t-HfO2 (100) slab in vacuum (P42/nmc, 8 cation layers), indices for (a, b, c) = (3.6, 3.6, 5.2) Å, substitutional NH on O sites, 1 per 37 Å² on each side by LDA on r2SCAN+rVV10 geometries (remark: not checked against measurements; it may have no barrier to the lower form; rough, as the bare film leaves this phase; only metastable) → ΔE_rxn of the bare slab with NH3, evolving H2O, per O exchanged for NH (negative if exothermic) 1.598 eV
unsupported 6-cation-layer (010) slab cleaved from ferroelectric o-Hf0.5Zr0.5O2 (Pca21), polar axis: c, ordering: alternate Hf/Zr planes, surface substitution: O → 2 F, count on each face: 1 per 27 Å² cell by r2SCAN on r2SCAN+rVV10 geometries (remark: not checked against measurements; the bare film is only metastable) → E(products) − E(reactants) per O replaced by 2 F when the clean slab reacts with HF and liberates H2O -2.670 eV